Q: What does transition-state theory on ωB97M-V//r2SCAN+rVV10 give for the reaction O-H* + Hf(NEtMe)4 → O-Hf(NEtMe)3* + HNEtMe (Hf(NEtMe)4 = tetrakis(ethylmethylamido)hafnium) at a full inhibitor layer of (dimethylamino)trimethylsilane (bound by SiMe3(NMe2) + H* → SiC3H9* + C2H7N; 2.8 per nm²) on amorphous SiO2 with 4.1 OH per 100 Å² of surface (1.45 nm² supercell, gas pressure 10 Pa) (remark: not checked against measurements; an unconfirmed saddle; one patch of a glass that a learned potential made; the slab has a lower form; with estimated vibrations)?
A: The Arrhenius Ea of the reaction from the adsorbed state at 250 °C is 1.64 eV, the log10 k_fwd (k_fwd in s⁻¹, adsorbed reactant) at 250 °C is -7.1, the decadic logarithm of the reverse reaction rate constant, k in s⁻¹, at 250 °C is 6.7 and the log10 of the reactive sticking probability at 250 °C is -20.0.